Calculations on Sc3AsS in P21/m, No. 11 with DFT-r2SCAN yield an average volume per atom of 20 Å³/atom.

With r2SCAN+D3(BJ), we obtain for the (010) Ag4Al3 surface in Cm, No. 8 (film thickness 5.9 Å) a workfunction of 4.2 eV.

Calculations on Ca3Mg2In3 in Immm, No. 71 with PET-OMat-S (machine-learned potential) (remark: without LO-TO splitting) yield an ω_max(Γ) of 229 cm⁻¹.

Calculations on Sc2MnCo2Al in C2/m with DFT-PBEsol yield an average volume per atom of 14 Å³/atom.

Calculations on a rhenium atom occupying a zinc lattice site in ZnTe in P6422, No. 181 (on 1 of 12 sublattice sites) with rVV10 yield a net magnetic moment of the simulation cell (spin only) of 1 μ_B and a maximum site-projected spin moment of 0.756 μ_B.

With DFT-PBEsol, we obtain for TaNb3O8F4 in Pmm2, No. 25 an average volume per atom of 15 Å³/atom.

With r2SCAN+SOC, we obtain for Sc3CuAl2 in P4/mmm, No. 123 an average volume per atom of 19 Å³/atom.

With DFT-PBEsol, we obtain for SrAl2Ge2 in Fmmm, No. 69 a calculated electronic band gap of 0.0 eV.

Calculations on a sheet of La2PbI2 in P-3m1 (2 layers) with optB86b-vdW yield an energy of cleavage of 0.2 J/m2.

With AM05, we obtain for a neutral hydrogen interstitial in RbScHgBr6 in P312, No. 149 (relative to the pure elements, supercell of 27 atoms) (remark: doubtful: it includes the strain energy of another functional's geometry) a formation energy E_f of 1.4 eV.

With r2SCAN+D3(BJ), we obtain for Ge substituting for Si in Rh2AgSi in P4/mmm (1 in 8) a near-Fermi-level density of states (DOS, window half-width ≈ 0.4 eV) of 0.440 states/eV per atom.

Calculations on the (11-20) GaAl3As3Sb surface in P3m1, No. 156 (film thickness 4.1 Å) with DFT-HSE06 yield a calculated minimum vertical band gap of 2.563 eV.